gas-phase ion-pair formation e⁻ + SiMe3(NiPr2) → SiMe2(NiPr2)⁺ + CH3⁻ + e⁻ | ωB97M-V//ωB97X-D3(BJ) (remark: not checked against measurements) | thermochemical threshold energy at 0 K 8.98 eV
ZrSi2 in Cmcm, Si on Zr's site paired with one Zr vacancy | PBEsol (remark: the same calculation in r2SCAN missed its lab check on diffusion in compounds; a lower path may exist) | migration barrier (along a) 3.08 eV | activation energy of diffusion, formation plus migration (along a, stoichiometric crystal at 300 °C) 6.16 eV | migration barrier counted from the lowest metastable state on its path (along a) 3.08 eV | migration barrier (along b) 5.28 eV | activation energy of diffusion, formation plus migration (along b, stoichiometric crystal at 300 °C) 8.35 eV | migration barrier counted from the lowest metastable state on its path (along b) 5.28 eV
dissociation of adsorbed CH3N(CH3)CHO into adsorbed CH3N(CH)CH3 and O on Cu(111) | harmonic transition-state theory on r2SCAN+rVV10//rev-vdW-DF2 (remark: the same calculation in rev-vdW-DF2 missed its lab check on barriers) | log10 of the forward rate constant in s⁻¹ (200 °C) -5.1 | log10 of the forward rate constant in s⁻¹ (300 °C) -2.1 | log10 of the forward rate constant in s⁻¹ (400 °C) 0.0 | log10 of the backward rate constant in s⁻¹ (300 °C, per site at unit coverages) 7.8 | log10 of the reaction probability per collision from the gas (300 °C) -11.4
CaTiO3 (perovskite, 8 f.u. cell, 5 Hf in place of Ti), single quasirandom supercell with P1 symmetry at zero stress, pseudocubic axes a, b, c from shortest to longest | LDA (remark: not checked against measurements) | lattice constant a 3.873 Å | lattice constant b 3.876 Å | lattice constant c 3.888 Å | volume per formula unit 58.33 Å³ | mean bond angle at the anions that join octahedra 147.4 degrees | largest deviation of a cell angle from 90° 1.9 degrees
β-Si3N4(0001) with 6.0 NH2 and 6.0 NH per nm², O atom (in a molecule with no bond to the surface; bonded to H and C; donating an H bond to N) of intact adsorbed acetic acid, coverage 0.67 per nm² | HSE06 ΔSCF on r2SCAN+rVV10 geometries (remark: its lab check passed, but had no case like this) | core-level O 1s binding energy (from the vacuum level of the adsorbate-free surface, calibrated to one measured line) 536.75 eV
rutile TiO2 with 4 interstitial H and 1 Ti vacancy in 16 formula units, minimum-energy configuration among those sampled, fully optimized, C2/m symmetry, axes as in undistorted rutile, ordered a ≤ b | PBEsol on r2SCAN+rVV10 geometries (remark: this method missed its lab check) | optical permittivity along a 6.71 | optical permittivity along b 6.71 | optical permittivity along c 8.02
LaAg2 in Imma, r2SCAN structure, axes a < b < c | LAK | ballistic conductance per area (across the (001) plane) 0.468 ×10¹⁵ S/m² | ballistic conductance per area (across the (100) plane) 0.518 ×10¹⁵ S/m² | ballistic conductance per area (across the (010) plane) 0.440 ×10¹⁵ S/m² | ballistic conductance per area (across the (110) plane) 0.514 ×10¹⁵ S/m² | ballistic conductance per area (across the (101) plane) 0.514 ×10¹⁵ S/m² | ballistic conductance per area (across the (011) plane) 0.474 ×10¹⁵ S/m²
amorphous InGaZnO4 (cooled at 3 K/ps), O atom (bonded to 3 Ga; 3.08 Å from the defect) at an O vacancy holding one H (charge +1; as H on metal; the missing O was bonded to 2 In and 1 Zn; nearest metals Zn at 1.8 Å, In at 2.1 Å, In at 2.1 Å, Ga at 3.3 Å and Zn at 3.5 Å) | LAK on r2SCAN geometries (remark: such values missed their lab check; a learned potential made the glass) | quadrupole coupling C_Q of ¹⁷O 4.53 MHz